DFT results

* Al7BN8 (Cm), Mn on Al's site, an ordered alloy, on the 4b site with 4 N neighbours at a mean 1.90 Å, with the pure elements as reservoirs: rev-vdW-DF2 with HSE06 band edges (remark: not checked against measurements) formation energy with the Fermi level at midgap 3.29 eV, preferred defect charge q with the electron chemical potential at mid-gap 0.00 e
* YF3(010) surface with one added formula unit of YF3, reaction Y(acac)2* + F* → YF(acac)2(g) at the added Y atom (originally bonded to 6 F), 1.66 nm² cell: rev-vdW-DF2//r2SCAN+rVV10 (remark: not checked against measurements) energy change on desorption of the etch product 2.09 eV
* amorphous indium gallium oxide with an atomic In:Ga ratio of 2:1, In atom (with a share of the trapped electrons; neighbours O at 2.14, 2.19, 2.30, 2.31 and 2.33 Å; nearest metal Ga at 2.73 Å; 1.95 Å from the defect) at an O vacancy holding one H (charge -1; as H on metal; the missing O was bonded to 2 In and 1 Ga; nearest metals Ga at 1.6 Å, In at 1.9 Å, In at 2.4 Å, In at 3.1 Å and Ga at 3.1 Å): HSE06 on r2SCAN geometries (remark: such values missed their lab check, which had only other elements; a learned potential made the glass; metals trap two of the electrons, and in HSE06 such forms are almost never as stable as charge +1) ¹¹⁵In C_Q 269 MHz, EFG asymmetry parameter η 0.29
* a-InGaZnO (In:Ga:Zn = 3:2:1), O atom (bonded to 1 In and 2 Ga at 1.88 to 2.21 Å), defect-free, quenched sample 6: r2SCAN with semicore states (remark: such values missed their lab check; a learned potential made the glass) ¹⁷O quadrupole coupling C_Q (eQV_zz/h) 5.19 MHz